First-principles data

crystal	space group	system	method	surface energy [J m⁻²]
Y6C3S2	C2/m	(001) surface, ending in half a plane of S over 3 Y	r²SCAN	1.11
(0 0 1) tetragonal TlCu<sub>2</sub>S<sub>2</sub> surface	No. 139	terminated by a half layer of Tl, with S beneath	r²SCAN	0.22
(10-14) rhombohedral HgCdO<sub>2</sub> surface	No. 166	O-terminated, with HgCd beneath	r²SCAN	0.91
(1 0 0) gadolinium orthoaluminate perovskite surface	-	terminated by 2 O, with Gd, Al<sub>2</sub>O<sub>2</sub>, Gd, 2 O, 2 O, Gd and Al<sub>2</sub>O beneath	r²SCAN	1.68